1. Sr2Bi2CuO6 (Bi2201) [Cccm]: r2SCAN+rVV10 V/N 15.6 Å³/atom
2. AlB2-type MnB2 [P6/mmm]: DFT (r2SCAN) (remark: metallic, and in good metals electrons carry most of the heat) electronic thermal conductivity at room temperature from the Wiedemann–Franz law (PBEsol) 27 W/(m K), B/G 1.18, v_l 8.81 km s⁻¹, shear-wave speed c_s 5.55 km s⁻¹, average sound velocity 6.11 km s⁻¹, Debye temperature (Θ_D) 914 K, minimum lattice thermal conductivity κ_min 2.8 W/(m K); vs measured: Debye temperature = 630 K (calorimetric, low-temperature heat capacity)
3. BaSrGa2Ge2 [P63/mmc]: DFT (r2SCAN) absorptive part of the interband relative permittivity at 0.5 eV 12, absorptive part of the interband relative permittivity at 0.75 eV 10, absorptive part of the interband relative permittivity at 1 eV 9.2, absorptive part of the interband relative permittivity at 1.25 eV 9.2, absorptive part of the interband relative permittivity at 1.5 eV 9.4, absorptive part of the interband relative permittivity at 2 eV 13
4. Pt5Cu6Zn [Immm]: DFT (r2SCAN) V/N 13.3 Å³/atom
5. CmV(PO4)2 [C2]: r2SCAN+U DOS effective mass m_d* of the conduction band 26 mₑ, effective conduction band density of states (300 K) 3.3e+21 per cm³, energy separation to the next conduction band of the same spin 1.24 eV, hole effective mass m_p* 35 mₑ, density of states effective mass of holes 13 mₑ, 300 K effective density of valence-band states N_V 1.2e+21 per cm³
6. Ca2Au4ZnSi3 [P-4m2]: DFT (r2SCAN) gold 5d occupation number per atom 9.6, gold 5d band centre (filled states only, Fermi level at zero) -5.59 eV, zinc 3d occupation number per atom 10, zinc 3d band centre (filled states only, Fermi level at zero) -7.72 eV, silicon 3p occupation number per atom 3.5, silicon 3p band centre (filled states only, Fermi level at zero) -3.54 eV
7. ThPt2Ge2 [P4/nmm]: DFT (r2SCAN) shortest Pt–Ge bond length 2.45 angstrom, shortest Th–Pt bond length 3.28 angstrom
8. PuO2(SO4) [P21/c]: r2SCAN shifted to the HSE06 gap refractive index at 589 nm in a direction 10° from the a axis 1.81, n at 589 nm along the indicatrix axis 26° from the crystallographic c axis 1.85, b-axis refractive index at 589 nm 1.86
9. β-FeP4 [C2/c]: DFT (r2SCAN) hole effective mass along [001] 0.42 mₑ, hole effective mass along the a axis 2.2 mₑ, hole eff. mass (b direction) 4.7 mₑ
10. LaTiSbO6 [Pna21]: r2SCAN shifted to the HSE06 gap index of refraction for a-polarized light (589 nm) 2.09, b-axis refractive index at 589 nm 2.13, real part of the refractive index for E ∥ c at 589 nm 2.18
11. Bi6ZnO4(AsO4)4 [P1]: r2SCAN shifted to the HSE06 gap + SOC RI at 589 nm (vibration direction 25° from b) 2.16, refractive index at 589 nm in a direction 61° from the a axis 2.19, n at 589 nm along the indicatrix axis 27° from the crystallographic c axis 2.21
12. ScNiRhIr [Pmmm]: DFT (r2SCAN) orbital-resolved DOS at E_F for Sc 3d (eV⁻¹ per Sc atom) 0.41, orbital-resolved DOS at E_F for Ni 3d (eV⁻¹ per Ni atom) 0.81, orbital-resolved DOS at E_F for Rh 4d (eV⁻¹ per Rh atom) 0.91, orbital-resolved DOS at E_F for Ir 5d (eV⁻¹ per Ir atom) 0.90
13. CaPt2Zn3 [P6/mmm]: DFT (r2SCAN) (remark: metallic, and in good metals electrons carry most of the heat) B/G 3.15, v_l 4.06 km s⁻¹, shear-wave speed c_s 1.92 km s⁻¹, average sound velocity 2.16 km s⁻¹, Debye temperature (Θ_D) 247 K, minimum lattice thermal conductivity κ_min 0.65 W/(m K)
14. NaV3O7 [C2]: r2SCAN+U shifted to the HSE06 gap 589 nm index of refraction with vibration direction approximately normal to (100) 2.37, b-axis refractive index at 589 nm 2.41, n at 589 nm along the indicatrix axis 7° from the crystallographic c axis 2.42
15. C4H12N2O8SeU [C2/m]: r2SCAN+rVV10 shifted to the HSE06 gap photon energy at which the direct absorption coefficient reaches 1 μm⁻¹ 4.47 eV, calculated excess of the optical onset over the energy gap 0.07 eV, photon energy at which the direct absorption coefficient reaches 10 μm⁻¹ 4.84 eV, 589 nm absorption coefficient due to k-conserving transitions 0.00 per μm, ideal solar cell efficiency for a 0.5 μm thick absorber with direct absorption only 0.0 %
16. Li2BiIrO6 [R3]: DFT (r2SCAN) oxygen 2p occupation number per atom 4.9, band center ε_2p − E_VBM of occupied O states -3.49 eV